Calculated properties

* W₇Co₆ (R3̄m), (101̄1) slab, 8.1 Å thick: DFT (PBEsol) theoretical band-gap energy 0.0 eV
* La₃SmN₄ (Pm3̄m): HSE06 hybrid DFT (remark: doubtful: the run may have ended in a false, metastable or unconverged electronic or spin state) theoretical band-gap energy 0.0 eV
* MgCdZnTe₃ (Imm2): HSE06 hybrid DFT theoretical band-gap energy 2.1 eV
* NiAu (P4/nmm): r2SCAN+rVV10 theoretical band-gap energy 0.0 eV
* Y₃Pt₂AuZn₃ (P6̄2m), (101̄0) slab, 18.9 Å thick: HSE06 hybrid DFT theoretical band-gap energy 0.0 eV
* BeHg₃S₄ (I4̄2m), (100) slab, 14.0 Å thick: N12 theoretical band-gap energy 0.7 eV
* Cd₄SnS₄Se (R3m), (112̄0) slab, 7.8 Å thick: DFT (PBEsol) theoretical band-gap energy 0.3 eV
* Cs₂Cd₂SPo₂ (C2/m), (010) slab, 7.1 Å thick: HISS theoretical band-gap energy 2.3 eV
* RbSr₂BiO₅ (Immm), (100) slab, 6.3 Å thick: r2SCAN meta-GGA theoretical band-gap energy 1.3 eV
* V₄N (Pm3̄m): HSE06 hybrid DFT theoretical band-gap energy 0.0 eV
* YGaN2 (P3m1): r2SCAN meta-GGA theoretical band-gap energy 1.3 eV
* WRh, slab cut parallel to the (110) plane, ~8 Å slab cut parallel to the {100} planes of the cubic parent structure: r2SCAN meta-GGA theoretical band-gap energy 0.0 eV
* CaNiGa2 (Cmcm): DFT-LDA theoretical band-gap energy 0.0 eV
* Sb₂Te₃ (P3̄m1), freestanding sheet, 1 ML: rVV10 theoretical band-gap energy 0.7 eV [experiment: bulk Sb2Te3 (tetradymite, R-3m): band gap 0.3 eV (298 K)]
* CdZn₂SeTe₂ (I4̄m2): HSE06 hybrid DFT theoretical band-gap energy 1.7 eV
* LiZrSe₂, slab cut parallel to the (112̄0) plane, ~11 Å thick: HSE06 hybrid DFT theoretical band-gap energy 0.0 eV
* BaMgS2, (001) film, about 9 Å thick (on the ordered crystal's own axes), with Pb for the outermost Ba: TASK theoretical band-gap energy 2.6 eV
* ZrCo₂P₂ (I4/mmm): r2SCAN meta-GGA theoretical band-gap energy 0.0 eV
* ordered Sn₀.₅Ge₀.₂₅Si₀.₂₅ (P2₁/m), (010) slab, hydrogen-terminated film, 4.3 Å thick: HSE06 hybrid DFT theoretical band-gap energy 2.5 eV
* RhPtGe (F4̄3m), (110) slab, 8.1 Å thick: r2SCAN+SOC theoretical band-gap energy 0.0 eV
* Mg₇In₂ (P3̄1m), (112̄0) slab, 5.5 Å thick: PBEsol+D3(BJ) theoretical band-gap energy 0.0 eV
* CaAuIn (Pnma), (100) slab, 10.9 Å thick: DFT (PBEsol) theoretical band-gap energy 0.0 eV
* RbSb (P212121), (001) surface, 19.1 Å film: HSE06 hybrid DFT theoretical band-gap energy 1.2 eV [experiment: bulk RbSb (P212121): band gap 0.88 eV]
* CoPd, (0001) film, about 8 Å thick ({111} on the underlying cubic axes), with Ru for the outermost Pd: HSE06 hybrid DFT theoretical band-gap energy 0.0 eV
* BaCaPb (P4/nmm), (101) slab, 17.8 Å thick: rev-vdW-DF2 theoretical band-gap energy 0.0 eV
* Ta₂Mo (C2/m), (100) slab, 8.0 Å thick: HSEsol theoretical band-gap energy 0.0 eV
* ZrAuZn₂ (F4̄3m), (110) slab, 11.4 Å thick: HSE06 hybrid DFT theoretical band-gap energy 0.0 eV
* Ta₃VW₄ (P4/mmm), (110) slab, 11.2 Å thick: DFT (PBEsol) theoretical band-gap energy 0.0 eV
* ScSeS (P2₁), (100) slab, 11.0 Å thick: HSE06 hybrid DFT (remark: doubtful: the cell's symmetry or starting geometry may have kept it from a lower structure) theoretical band-gap energy 0.0 eV
* ZrV₄Ru₅ (P4/mmm), (110) slab, 6.3 Å thick: GAM theoretical band-gap energy 0.0 eV
* W₅Mo₇ (C2/m), (100) slab, 20.0 Å thick: r2SCAN+SOC theoretical band-gap energy 0.0 eV
* Ag₃Sn₄ (C2/m), (001) slab, 16.6 Å thick: r2SCAN meta-GGA theoretical band-gap energy 0.0 eV